compound & space group & system & theory & remark & result \\
\hline
Sc$_{2}$Ga & #139 & - & DFT (r2SCAN) & - & cell volume per atom 20.8 Å³/atom \\
LaGd2Pb9 & P-3m1 & - & SevenNet-l3i5 (machine-learned potential) & - & Hill-averaged shear modulus G$_{H}$ 7.41 GPa; VRH Young's modulus 21.07 GPa; highest Γ-point phonon frequency of the simulation cell 100.2 cm⁻¹; ΔE$_{mix}$ vs. Pm-3m GdPb$_{3}$ and Pm-3m LaPb$_{3}$ -0.240 meV/atom; Poisson's ratio from the Hill-averaged bulk and shear moduli 0.422; polycrystalline longitudinal elastic wave velocity v$_{l}$ 2.271 km/s \\
Ca$_{4}$N$_{2}$HCl & #166 & - & optB88-vdW & - & cell volume per atom 17.2 Å³/atom \\
CaY$_{2}$GeO$_{6}$ & #148 & - & r2SCAN+rVV10 & - & cell volume per atom 12.4 Å³/atom \\
AgNO$_{3}$ (silver(I) nitrate) & #167 & - & DFT (PBEsol) & without LO-TO splitting & ω$_{max}$(Γ) 1308 cm⁻¹ \\
ScGaAl$_{2}$N$_{4}$ & #156 & uniaxial [0001] strain of -1% & SCAN & - & cell volume per atom 11.6 Å³/atom \\
CaAgSCl & #166 & in the CaAgSeCl lattice & HSE06+D3 & - & calculated bandgap energy 2.88 eV \\
PtZnC$_{4}$N$_{4}$ & #132 & - & hybrid DFT (HSE06) & - & cell volume per atom 19.7 Å³/atom \\